According to r2SCAN+rVV10, lanthanum bismuth arsenide (La6BiAs4) (space group #63) has a dNN(La–As) of 2.95 Å and a dNN(La–Bi) of 3.28 Å.

According to r2SCAN, Ba3ReN4 (space group Pmn21) has a dNN(Re–N) of 1.82 Å and a dNN(Ba–N) of 2.54 Å.